Simulation summary

r²SCAN run on Ir2CuZn (C2/m) finished: density of states at the Fermi energy including spin-orbit interaction = 0.61 per eV per atom, E_coh with spin-orbit coupling = 4.62 eV atom⁻¹
r²SCAN run on tetragonal Ca4LaZn5 (#123) finished: Ca–Zn nearest-neighbor distance = 3.16 Å, La–Zn nearest-neighbor distance = 3.24 Å
r²SCAN run on YCrFe11 (Imm2) finished: elastic tensor component C11 = 242 GPa, elastic tensor component C12 = 77.7 GPa, elastic tensor component C13 = 83.3 GPa, elastic tensor component C22 = 236 GPa, elastic tensor component C23 = 79.4 GPa, elastic tensor component C33 = 269 GPa
r²SCAN run on hexagonal Lu2NS (#194) finished: plasma energy ħω_p = 4.19 eV, root-mean-square Fermi velocity = 5.64 ×10⁵ m/s, ρ·λ = 16.5 ×10⁻¹⁶ Ω m², minimum plasma frequency = 2.13 eV, maximum plasma frequency = 4.91 eV, resistivity–mean free path product along the best axis = 12.1 ×10⁻¹⁶ Ω m²
r²SCAN run on trigonal Zr2O (#149) finished: real relative permittivity (n² − k²) at 633 nm = 2.6, dielectric loss factor ε″ at 633 nm wavelength = 23
r²SCAN run on tetragonal GdTl (#123) finished: wavelength of the reflectance dip = 690 nm, reflectivity at the bottom of the spectral dip = 51 %
r²SCAN run on triclinic MnNi6Ir2 (#2) finished: manganese site moment = 3.46 μB, iridium site moment = 0.31 μB
r²SCAN+U run on CuRuO4 (Pnc2) finished: Cu 3d contribution to N(EF) in states per eV per Cu atom = 0.27, Ru 4d contribution to N(EF) in states per eV per Ru atom = 0.72, O 2p contribution to N(EF) in states per eV per O atom = 0.28
r²SCAN run on Mg2Pd3Si2 (R3m) finished: number of 4d electrons per palladium atom in filled states = 9.4, centre of gravity of the occupied Pd 4d states with respect to the Fermi energy = -4.06 eV, number of 3p electrons per silicon atom in filled states = 3.3, centre of gravity of the occupied Si 3p states with respect to the Fermi energy = -3.69 eV
r²SCAN+rVV10 run on triclinic Ba(PF6)2 (#1) finished: shear modulus = 9.0 GPa, elastic modulus = 23.6 GPa, Poisson's ratio = 0.31, crystallographic density Dx = 3.58 g/cm³, bulk modulus of elasticity = 20.0 GPa, universal anisotropy index A^U = 0.78
r²SCAN+rVV10 shifted to the HSE06 gap run on monoclinic Sr3Th2ZrP6 (#12) finished: RI (λ = 589 nm, ⊥ ab plane) = 3.13, index of refraction for b-polarized light (589 nm) = 3.92, na(589 nm) = 4.01
r²SCAN run on orthorhombic Cu2Au2Si (#42) finished: reflectivity at 450 nm = 55 %, reflectivity at 550 nm = 60 %, reflectivity at 633 nm = 59 %, reflectivity at 650 nm = 59 %
r²SCAN+rVV10 run on tetragonal Ba4SnAs4 (#137) finished: slope of Eg versus pressure = -23.3 meV/GPa, theoretical band-gap deformation potential dE_g/d ln V = 0.93 eV, theoretical direct-gap volume deformation potential aV = 0.93 eV, bulk modulus of elasticity = 39.6 GPa
r²SCAN+rVV10 run on monoclinic Sr3InP (#12) finished: electronic density of states at the Fermi level N(EF) = 0.33 per eV per atom
r²SCAN run on tetragonal Ta5VSb2 (#115) finished: interband ε2 at 3 eV = 21, interband ε2 at 5 eV = 13
r²SCAN run on alpha-PdSn2 finished: average Pd Bader charge = -0.71 e, average Sn Bader charge = 0.35 e